Calculated properties

| compound | symmetry | case | theory | remark | result |
|---|---|---|---|---|---|
| KRhSe2 | #166 | +2% uniaxial strain along [0001] | hybrid DFT (HSE06) | - | computed smallest direct gap 2.015 eV; energy relative to the unstrained cell 1.649 meV/atom; uniaxial stress, positive in tension 1.224 GPa |
| FePdNi6 | #123 | - | DFT-PBEsol | - | volume 11.1 Å³/atom |
| Ta2TiO6 | Cm | - | MACE-MPA-0 (machine-learned potential) | - | bulk modulus 209 GPa |
| AuHg2GaSe3S | #8 | - | TASK | - | hole mass (harmonic mean over directions) 0.156 m_e |
| Ta2Mn3Al | Cmmm | - | DFT (r2SCAN) | - | density of states within about 0.2 eV of the Fermi level 0.462 states/eV per atom; spin polarisation near the Fermi level -83.45 %; largest spin moment on one atom 1.074 μB |
| Sc4InC2Pb | #187 | - | DFT-PBEsol | - | volume 18.2 Å³/atom |
| Pb2ZrSnO6 | #123 | - | LAK | - | formation energy -2.24 eV/atom |
| ordered In0.2Sc0.8N | #87 | +1.5% biaxial strain in the (001) plane | DFT (r2SCAN) | - | volume 12.0 Å³/atom |
| NbW3S5Te3 | #156 | -1.5% biaxial strain in the (0001) plane | r2SCAN+D3(BJ) | - | volume 20.3 Å³/atom |
| ordered In0.125Ga0.875Se0.875S0.125 | #156 | - | PET-OMAD-S+D3(BJ) (machine-learned potential) | without LO-TO splitting | highest zone-center phonon frequency 321 cm-1 |
| Nb8Ti | I4/mmm | -3.6% biaxial strain in the (100) plane | hybrid DFT (HSE06) | - | volume 17.2 Å³/atom |
| ordered Ga0.8Al0.2As0.6Sb0.4 | #44 | - | hybrid DFT (HSE06) | - | computed smallest direct gap 0.967 eV |
| Y4Pt4Ga | #12 | - | DFT-PBEsol | - | lowest optical phonon at the zone centre (negative if imaginary) 59.55 cm⁻¹ |
| PbMn2STe2 | #44 | - | SCAN | not the ground state | net magnetic moment 1.67 μB/atom |
| Zr3O | #182 | -0.5% biaxial strain in the (0001) plane | DFT (r2SCAN) | - | strain normal to the (0001) plane 0.381 % |
| LaOs2Hg2C | #123 | - | DFT (r2SCAN) | - | density of states within about 0.2 eV of the Fermi level 0.650 states/eV per atom |